Computed values

Task: estimate the r2SCAN+rVV10 result for CsMnPuS3 (space group Cmcm).
Answer: mean electron mass 1.20 electron masses

Task: estimate the r2SCAN+rVV10 result for ordered W0.875Mo0.125Se2 (space group P-6m2).
Answer: mean electron mass 0.70 electron masses

Q: What does r2SCAN give for K2TmPuO6 (space group Fm-3m)?
A: The mean electron mass is 12.00 electron masses.

Task: estimate the r2SCAN result for NaLiNpS3 (space group P21/m).
Answer: mean electron mass 13.00 electron masses

Task: estimate the r2SCAN result for RuAsSe (space group P21).
Answer: mean electron mass 1.10 electron masses

Task: estimate the r2SCAN+U+rVV10 result for NaVI4 (space group P-1).
Answer: mean electron mass 4.20 electron masses

Task: estimate the r2SCAN+U result for CuCoPu2O8 (space group Cmmm).
Answer: mean electron mass 4.30 electron masses

Q: What does r2SCAN+U give for FrMo3O8 (space group P-3m1)?
A: The mean electron mass is 2.60 electron masses.

Q: What does r2SCAN+U give for NaBaCrF6 (space group P312)?
A: The mean electron mass is 12.00 electron masses.

Task: estimate the r2SCAN result for Li4ZnNpO6 (space group C2).
Answer: mean electron mass 8.70 electron masses

Q: What does r2SCAN+rVV10 give for Ca2MgBiSb (space group Cmc21)?
A: The mean electron mass is 0.32 electron masses.

Q: What does r2SCAN give for SrCdGa4O8 (space group Imm2)?
A: The mean electron mass is 0.31 electron masses.

Task: estimate the r2SCAN+rVV10 result for KPbYBr6 (space group P-31c).
Answer: mean electron mass 7.10 electron masses

Q: What does r2SCAN+rVV10 give for NaPdBr4 (space group P21/c)?
A: The mean electron mass is 7.30 electron masses.

Q: What does r2SCAN+rVV10 give for CsZnO (space group Immm)?
A: The mean electron mass is 1.40 electron masses.

Q: What does r2SCAN give for TbTmSi2O7 (space group C2)?
A: The mean electron mass is 0.53 electron masses.

Task: estimate the r2SCAN+rVV10 result for CsPaS3 (space group Pm-3m).
Answer: mean electron mass 3.90 electron masses

Q: What does r2SCAN+U+rVV10 give for Rb2WBr5Cl (space group Fmm2)?
A: The mean electron mass is 1.50 electron masses.

Task: estimate the r2SCAN result for DyScO2Se (space group P21/m).
Answer: mean electron mass 0.79 electron masses

Task: estimate the r2SCAN result for CaGeO3 perovskite (space group Pnma).
Answer: mean electron mass 0.51 electron masses

Task: estimate the r2SCAN+rVV10 result for Ca4PbPo5 (space group I4/mmm).
Answer: mean electron mass 0.15 electron masses

Task: estimate the r2SCAN result for SrAlAmO4 (space group I4mm).
Answer: mean electron mass 12.00 electron masses

Q: What does r2SCAN give for NaNd3GeS7 (space group P63)?
A: The mean electron mass is 0.94 electron masses.

Q: What does r2SCAN give for CeTm3S6 (space group P21/m)?
A: The mean electron mass is 0.75 electron masses.

Q: What does r2SCAN+rVV10 give for RbSnS3 (space group P-1)?
A: The mean electron mass is 0.75 electron masses.

Task: estimate the r2SCAN+rVV10 result for K3AgPu2S6 (space group C2/m).
Answer: mean electron mass 14.00 electron masses

Task: estimate the r2SCAN result for Mg2GeO4 (space group Fd-3m).
Answer: mean electron mass 0.36 electron masses

Task: estimate the r2SCAN+rVV10 result for PdSO3 (space group P21/m).
Answer: mean electron mass 0.46 electron masses

Task: estimate the r2SCAN+rVV10 result for KMgInCl6 (space group P-31c).
Answer: mean electron mass 1.00 electron masses

Q: What does r2SCAN+rVV10 give for C12H16Cl2O2 (space group P21/c)?
A: The mean electron mass is 9.00 electron masses.

Q: What does r2SCAN give for Ca3Al2P4 (space group Pnnm)?
A: The mean electron mass is 0.36 electron masses.

Q: What does r2SCAN give for Li2BaPu2O7 (space group I4/mmm)?
A: The mean electron mass is 11.00 electron masses.